Computed values

1. ScIn2Te4 in C2/m: rev-vdW-DF2 near-Fermi-level density of states (DOS, window half-width ≈ 0.4 eV) 0.427 states/eV per atom
2. Ti2Au2AlIn in Amm2: r2SCAN meta-GGA (remark: doubtful: the average over energy may be far from the value at the Fermi level itself, and can even change the other way) near-Fermi-level density of states (DOS, window half-width ≈ 0.4 eV) 0.792 states/eV per atom
3. La5CuBi3 in P63/mcm, Co-on-Cu substitution, site fraction 1/4: r2SCAN meta-GGA (remark: doubtful: the cells may be in different spin or electronic states, so their differences needn't come from the stated change) near-Fermi-level density of states (DOS, window half-width ≈ 0.4 eV) 0.812 states/eV per atom, spin polarisation near the Fermi level 0.43 %, net spin magnetic moment per cell 7.466 Bohr magnetons
4. CaAu2In in P63/mmc: DFT (PBEsol) near-Fermi-level density of states (DOS, window half-width ≈ 0.4 eV) 0.385 states/eV per atom
5. Fe2PtNi5 in R3m, Ru-on-Fe substitution (next to 6 Fe and 6 Ni), 25% Ru-doped: r²SCAN+rVV10 near-Fermi-level density of states (DOS, window half-width ≈ 0.4 eV) 1.040 states/eV per atom, spin polarisation near the Fermi level -59.55 %, net spin magnetic moment per cell 16.67 Bohr magnetons, largest single-site spin moment (m_max) 3.045 Bohr magnetons
6. Pd5InSb in P4/mmm, Co-on-Pd substitution (12-fold site), site fraction 1/20: AM05 near-Fermi-level density of states (DOS, window half-width ≈ 0.4 eV) 0.394 states/eV per atom, spin polarisation near the Fermi level -37.06 %, net spin magnetic moment per cell 1.002 Bohr magnetons, largest single-site spin moment (m_max) 1.415 Bohr magnetons
7. Zr3ZnIn2 in P4/mmm: HSE06 hybrid DFT near-Fermi-level density of states (DOS, window half-width ≈ 0.4 eV) 0.518 states/eV per atom
8. MgRuNiGa in F-43m, neutral Ni on the Mg site, supercell of 32 atoms: r2SCAN meta-GGA near-Fermi-level density of states (DOS, window half-width ≈ 0.4 eV) 0.456 states/eV per atom
9. NbTi2Si2C5 in P3m1, B-on-C substitution (next to 3 Si and 1 Ti), site fraction 1/15: r²SCAN+rVV10 near-Fermi-level density of states (DOS, window half-width ≈ 0.4 eV) 0.264 states/eV per atom
10. BaIr2BP in I4mm, neutral vacant Ir site, supercell of 25 atoms: DFT (PBEsol) near-Fermi-level density of states (DOS, window half-width ≈ 0.4 eV) 0.365 states/eV per atom
11. Sn2Ge7C3 in Cm: DFT-LDA near-Fermi-level density of states (DOS, window half-width ≈ 0.4 eV) 0.081 states/eV per atom
12. Fe5PtPd2Ni2 in P4mm, Co-on-Fe substitution (next to 4 Fe, 4 Ni and 4 Pd), 20% Co-doped: DFT (PBEsol) near-Fermi-level density of states (DOS, window half-width ≈ 0.4 eV) 0.919 states/eV per atom, spin polarisation near the Fermi level -56.56 %, net spin magnetic moment per cell 15.37 Bohr magnetons, largest single-site spin moment (m_max) 2.913 Bohr magnetons
13. Ir3Cu in C2/m, neutral vacant Ir site (next to 4 Cu and 8 Ir), supercell of 36 atoms: DFT (PBEsol) near-Fermi-level density of states (DOS, window half-width ≈ 0.4 eV) 0.982 states/eV per atom
14. Pd7Ag in Fm-3m, neutral vacant Pd site (next to 2 Ag and 10 Pd), supercell of 32 atoms: r2SCAN meta-GGA near-Fermi-level density of states (DOS, window half-width ≈ 0.4 eV) 1.322 states/eV per atom
15. HfPd9Sn2 in P4/mmm, neutral vacant Pd site (site 1 of 4), supercell of 24 atoms: DFT-LDA near-Fermi-level density of states (DOS, window half-width ≈ 0.4 eV) 0.263 states/eV per atom
16. Ir6CoGa5 in Immm, neutral vacant Ga site (site 3 of 3), supercell of 24 atoms: OFR2 near-Fermi-level density of states (DOS, window half-width ≈ 0.4 eV) 0.492 states/eV per atom, spin polarisation near the Fermi level -11.10 %, net spin magnetic moment per cell 4.163 Bohr magnetons, largest single-site spin moment (m_max) 1.700 Bohr magnetons
17. Pb2CGe in R3m, N substituting for C, 14.3% N: r2SCAN meta-GGA near-Fermi-level density of states (DOS, window half-width ≈ 0.4 eV) 0.289 states/eV per atom
18. MgSc2Pd3 in P4/mmm, neutral Pd vacancy (next to 6 Pd and 8 Sc), 24-atom cell: r²SCAN+rVV10 near-Fermi-level density of states (DOS, window half-width ≈ 0.4 eV) 0.553 states/eV per atom
19. TiRhPtZn in I-4m2, Mn-on-Rh substitution, 20% Mn-doped: r2SCAN meta-GGA near-Fermi-level density of states (DOS, window half-width ≈ 0.4 eV) 0.408 states/eV per atom, spin polarisation near the Fermi level -10.47 %, net spin magnetic moment per cell 3.108 Bohr magnetons, largest single-site spin moment (m_max) 3.764 Bohr magnetons
20. La4O in R-3m, Lu-on-La substitution (12-fold site), site fraction 1/28: HSE06 hybrid DFT near-Fermi-level density of states (DOS, window half-width ≈ 0.4 eV) 0.882 states/eV per atom
21. Zr8C4O in P-4m2, B-on-C substitution (site 3 of 3), site fraction 1/8: DFT-LDA near-Fermi-level density of states (DOS, window half-width ≈ 0.4 eV) 0.558 states/eV per atom
22. Y6GaTe5 in C2/m: DFT (PBEsol) near-Fermi-level density of states (DOS, window half-width ≈ 0.4 eV) 0.421 states/eV per atom
23. Hf2TiNbSi8 in C222, Ta-on-Hf substitution, site fraction 1/8: r²SCAN+SOC near-Fermi-level density of states (DOS, window half-width ≈ 0.4 eV) 0.246 states/eV per atom
24. YSc2Pd4In in R-3m: DFT (PBEsol) near-Fermi-level density of states (DOS, window half-width ≈ 0.4 eV) 0.592 states/eV per atom
25. TaWMo2Se8 in Imm2, Sc-on-Mo substitution, site fraction 1/4: r²SCAN+D3(BJ)-ATM (remark: doubtful: the cells may differ in a second way, such as a distortion that only some of them made, so their differences needn't come from the stated change) near-Fermi-level density of states (DOS, window half-width ≈ 0.4 eV) 0.471 states/eV per atom
26. NiAs-type PtSn in P63/mmc: HSE06 hybrid DFT near-Fermi-level density of states (DOS, window half-width ≈ 0.4 eV) 0.306 states/eV per atom
27. Sc5Hf3N8 in R-3m, C-on-N substitution (next to 2 Hf and 4 Sc), site fraction 1/16: r2SCAN meta-GGA near-Fermi-level density of states (DOS, window half-width ≈ 0.4 eV) 0.174 states/eV per atom
28. HfZrTa4Mo2C6 in Pm: DFT (PBEsol) near-Fermi-level density of states (DOS, window half-width ≈ 0.4 eV) 0.324 states/eV per atom, alloy formation enthalpy from the R3m parent compounds HfTa2MoC3 and ZrTa2MoC3 0.457 meV atom⁻¹
29. RhPt2 in I4/mmm, neutral H interstitial, 27-atom cell: optB88-vdW near-Fermi-level density of states (DOS, window half-width ≈ 0.4 eV) 1.539 states/eV per atom
30. Mg2Ni3As in P63/mmc, In-on-Mg substitution, site fraction 1/12: r²SCAN+SOC near-Fermi-level density of states (DOS, window half-width ≈ 0.4 eV) 0.490 states/eV per atom
31. AgNiTe2 in R-3m, Mg substituting for Ag, 1 in 7: DFT (PBEsol) near-Fermi-level density of states (DOS, window half-width ≈ 0.4 eV) 0.558 states/eV per atom
32. L12 Fe3Ga, Cd-on-Ga substitution, site fraction 1/8: AM05 near-Fermi-level density of states (DOS, window half-width ≈ 0.4 eV) 0.710 states/eV per atom, spin polarisation near the Fermi level -39.40 %, net spin magnetic moment per cell 56.57 Bohr magnetons, largest single-site spin moment (m_max) 2.395 Bohr magnetons